formula; symmetry; case; functional; remark; result
Sc3RuAg2; P4/mmm; (110) surface, 9.2 Å film; r²SCAN; -; density of states within about 0.2 eV of the Fermi level 0.819 states/eV per atom
YPt2Al3; P-3m1; neutral Pt vacancy, 54-atom cell; GGA-PBEsol; doubtful; density of states within about 0.4 eV of the Fermi level 0.388 states/eV per atom
(100)-oriented In2ScY2 surface; P4/mbm; t_film = 7.8 Å; r2SCAN+D3(BJ); -; density of states within about 0.2 eV of the Fermi level 1.170 states/eV per atom
(110)-oriented Pt4La3Ge2 surface; C2/m; t_film = 8.0 Å; GGA-PBEsol; -; surface energy 1.3 J/m2
Sn2GaNb5; C2/c; neutral Va(Sn) defect, cell size N_atoms = 32; HSE; -; density of states within about 0.4 eV of the Fermi level 0.498 states/eV per atom
AgPdZrMg; F-43m; -; r2SCAN+SOC; -; computed band gap 0.0 eV
K2BC3N3; Fdd2; Ge(N) defect (5-fold site), site fraction 1/12; optB88-vdW; -; "net spin moment of the cell 1 μB; largest spin moment on one atom 0.346 μB"
RhRuZrHf; F-43m; -; vdW-DF3-opt2; -; density of states within about 0.4 eV of the Fermi level 0.773 states/eV per atom